DFT results

Crystal	Symmetry	Method	Remark	ħω_p of the lowest plasmon (most conductive polarisation or polarisation average) [eV]
B2 thorium monotelluride	-	r2SCAN+rVV10, for the best-conducting or the mean polarisation	-	15.74
Mg2RuGe (magnesium ruthenium germanide)	F-43m	r2SCAN, for the best-conducting or the mean polarisation	above a zero of ε1 at 1.32 eV that is too damped to count	17.58
Sr-Tl-In compound SrTlIn2	P4/mmm	r2SCAN+rVV10, for the best-conducting or the mean polarisation	-	10.77
1T-NbSe2	P-3m1	r2SCAN+rVV10, for the best-conducting or the mean polarisation	-	20.72